Computed values

Task: estimate the harmonic transition-state theory on r2SCAN+rVV10//rev-vdW-DF2 result for the reaction N2H4* → 2 NH2* on Ru(0001) precovered with 0.6 cymene per nm² (1.59 nm² cell, cymene: p-cymene) (remark: the same calculation in rev-vdW-DF2 missed its lab check on clean surfaces' barriers; any barrier to entering the layer is left out).
Answer: log10 of the reactive sticking coefficient at 300 °C, neglecting site blocking by the layer 0.0

Q: What does harmonic transition-state theory on RPBE//rev-vdW-DF2 give for the loss of one O atom from adsorbed MoOCl<sub>4</sub> to the Mo(110) surface, leaving MoCl<sub>4</sub>* and O*, at an oxygen precoverage of 10.7 atoms per nm² (1.12 nm² of surface per periodic cell) (remark: the layer has a lower arrangement that the search missed; the barrier may be far too high, as the path may not begin at the reactant's lowest pose; the layer rearranges into a higher form than its reference, and a lower one may exist; may be too fast, as any rise to the separated fragments isn't counted)?
A: The log10 of the reactive sticking coefficient at 300 °C, neglecting site blocking by the layer is -11.3.

Task: estimate the harmonic transition-state theory on rev-vdW-DF2 result for H loss from SiH<sub>2</sub>I<sub>2</sub>* to give SiHI<sub>2</sub>* and H* on the Si-terminated (112) facet of tetragonal-phase MoSi<sub>2</sub> already carrying 12.1 O adatoms per nm² (1.24 nm² of surface per periodic cell) (remark: this method missed its lab check on clean surfaces' barriers; the layer has a lower arrangement that the search missed; the surface itself rearranges; may include a further rebuilding of the surface).
Answer: log10 of the reactive sticking coefficient at 300 °C, neglecting site blocking by the layer -7.4

Q: What does harmonic transition-state theory on optB88-vdW//rev-vdW-DF2 give for the dissociation of adsorbed RhCl(PF3)2 into adsorbed Rh(PF3)2 and Cl on Si-precovered Rh(111) (10.2 Si atoms per nm²) (slab area 1.57 × 10⁻¹⁴ cm² per cell) (remark: the same calculation in rev-vdW-DF2 missed its lab check on clean surfaces' barriers; no saddle, as the path falls straight to the products; may be too fast, as any rise to the separated fragments isn't counted)?
A: The log10 of the probability of reaction per surface impingement from the gas at 300 °C is 0.0.

Q: What does harmonic transition-state theory on RPBE//rev-vdW-DF2 give for the reaction Al(C2H5)3* → Al(C2H5)2* + C2H5* on Al/Ni-terminated NiAl(110) precovered with 4.3 CO per nm² (0.94 nm² cell) (remark: may be too fast, as any rise to the separated fragments isn't counted)?
A: The log10 of the reactive sticking coefficient at 300 °C, neglecting site blocking by the layer is -14.4.

Task: estimate the harmonic transition-state theory on optB88-vdW//rev-vdW-DF2 result for Al(CH<sub>3</sub>)<sub>3</sub>* → Al(CH<sub>3</sub>)<sub>2</sub>* + CH<sub>3</sub>* on Al-terminated θ-CuAl<sub>2</sub>(001) with 21.9 preadsorbed Cu atoms per nm² (1.46 nm² of surface per periodic cell) (remark: the same calculation in rev-vdW-DF2 missed its lab check on clean surfaces' barriers; the layer has a lower arrangement that the search missed; the barrier may be too high, as the path starts above the reactants' lowest state; the surface itself rearranges; counts from the reactant's rearranged layer; the top may be too high, as its layer is in a higher form than the reactant's; the layer is metastable).
Answer: log10 of the probability of reaction per surface impingement from the gas at 300 °C 0.0

Task: estimate the harmonic transition-state theory on rev-vdW-DF2 result for the reaction SiH2I2* → SiH2I* + I* on Si-terminated PtSi(011) (axes b < a < c) precovered with 6.3 Cl per nm² (1.58 nm² of surface per periodic cell) (remark: this method missed its lab check on clean surfaces' barriers; the barrier may be too high, as the path starts above the reactants' lowest state; the layer rearranges into a higher form than its reference, and a lower one may exist).
Answer: log10 of the reactive sticking coefficient at 300 °C, neglecting site blocking by the layer -15.1

Task: estimate the harmonic transition-state theory on RPBE//rev-vdW-DF2 result for the elementary step SiH<sub>2</sub>I<sub>2</sub>* + * → SiHI<sub>2</sub>* + H* on Cu(111) (remark: the barrier may be far too high, as the path may not begin at the reactant's lowest pose; it probably has a faster way to split; only an estimate, as no saddle converged; a reactant or product has no intact minimum).
Answer: log10 of the probability of reaction per surface impingement from the gas at 300 °C -3.0

Task: estimate the harmonic transition-state theory on r2SCAN+rVV10//rev-vdW-DF2 result for the reaction Ir(EtCp)(cod)* → Ir(cod)* + (EtCp)* on Ir(111) precovered with 0.6 (EtCp) per nm² (1.61 nm² cell, cod: 1,5-cyclooctadiene) (remark: the same calculation in rev-vdW-DF2 missed its lab check on clean surfaces' barriers; a lower path, on which other bonds change too, may exist; any barrier to entering the layer is left out; the saddle is mainly another motion than the bond's breaking; may be too fast, as any rise to the separated fragments isn't counted).
Answer: log10 of the reactive sticking coefficient at 300 °C, neglecting site blocking by the layer -1.3

Q: What does harmonic transition-state theory on r2SCAN+rVV10//rev-vdW-DF2 give for the reaction N2H4* → NH2NH* + H* on Hf/N-terminated HfN(100) (remark: the same calculation in rev-vdW-DF2 missed its lab check on barriers; the barrier may be too low, as DFT didn't follow the whole path)?
A: The log10 of the probability of reaction per surface impingement from the gas at 300 °C is 0.0.

Task: estimate the harmonic transition-state theory on RPBE//rev-vdW-DF2 result for the reaction AlFI2* → AlI2* + F* on Al/Rh-terminated RhAl(110) (remark: only an estimate, as no saddle converged).
Answer: log10 of the probability of reaction per surface impingement from the gas at 300 °C 0.0